r²SCAN gives Pd3S (Cmcm) (+1.5% uniaxial strain along [100]) a d$_{max}$ from S to its first coordination shell of 2.426 angstrom and an average Poisson strain of -0.747 %.